When the gas-phase dissociative ionization e⁻ + AlCl(NHtBu) → AlCl + NHtBu⁺ (rearranged) + 2 e⁻ is calculated with ωB97M-V//ωB97X-D3(BJ) (remark: not checked against measurements), the E_th (thermochemical, 0 K) is 6.94 eV. We ran ωB97M-V//ωB97X-D3(BJ) on dissociative electron attachment to gas-phase RhO3 yielding RhO2⁻ + O (remark: not checked against measurements; the double hybrid and the other functionals disagree; spin-contaminated) and found that its E_th (thermochemical, 0 K) is 0.12 eV. When F⁻ formation from gaseous NbO2F by electron-induced ion-pair dissociation, leaving NbO2⁺ is calculated with r2SCAN-D4//ωB97X-D3(BJ) (remark: not checked against measurements), the E_th (thermochemical, 0 K) is 10.68 eV. We ran PBE0-D3(BJ)//ωB97X-D3(BJ) on the gas-phase dissociative ionization e⁻ + Me2SO2 → CH3SO2⁺ + CH3 + 2 e⁻ (parent molecule: dimethyl sulfone) (remark: not checked against measurements) and found that its E_th (thermochemical, 0 K) is 11.78 eV. When the gas-phase dissociative electron attachment e⁻ + Si(NMe2)(OMe)2 → Si(NMe2)(OMe) + OCH3⁻ is calculated with B2GP-PLYP-D3(BJ)//ωB97X-D3(BJ) (remark: not checked against measurements), the E_th (thermochemical, 0 K) is 1.28 eV. When the gas-phase dissociative ionization e⁻ + GeCl3(OMe) → GeCl3 + OCH3⁺ (rearranged) + 2 e⁻ is calculated with ωB97M-V//ωB97X-D3(BJ) (remark: not checked against measurements), the E_th (thermochemical, 0 K) is 10.75 eV. We ran ωB97M-V//ωB97X-D3(BJ) on the gas-phase dissociative ionization e⁻ + Ti(CF3)(OMe)3 → Ti(CF3)(OMe)2⁺ (rearranged) + OCH3 + 2 e⁻ (remark: not checked against measurements) and found that its E_th (thermochemical, 0 K) is 10.11 eV. When the gas-phase dissociative ionization e⁻ + SnCl4(NMe3) → SnCl3(NMe3) + Cl⁺ + 2 e⁻ is calculated with ωB97M-V//ωB97X-D3(BJ) (remark: not checked against measurements), the E_th (thermochemical, 0 K) is 16.35 eV. We ran B2GP-PLYP-D3(BJ)//ωB97X-D3(BJ) on the gas-phase dissociative electron attachment e⁻ + Rh(OMe) → Rh + OCH3⁻ (remark: not checked against measurements; a ground state's spin is unsure; an atom's spin-orbit lowering may be too small) and found that its E_th (thermochemical, 0 K) is 0.98 eV. When the gas-phase dissociative electron attachment e⁻ + AlMe(PH3) → Al(PH3)⁻ + CH3 is calculated with B2GP-PLYP-D3(BJ)//ωB97X-D3(BJ) (remark: not checked against measurements), the E_th (thermochemical, 0 K) is 2.43 eV. We ran ωB97M-V//ωB97X-D3(BJ) on the gas-phase dissociative electron attachment e⁻ + Re(O)Me → ReMe + O⁻ (remark: not checked against measurements; includes a large, rough spin-orbit shift) and found that its E_th (thermochemical, 0 K) is 4.84 eV. When the gas-phase dissociative ionization e⁻ + SiOI → SiI + O⁺ + 2 e⁻ is calculated with CCSD(T)//ωB97X-D3(BJ) (remark: not checked against measurements), the E_th (thermochemical, 0 K) is 19.10 eV.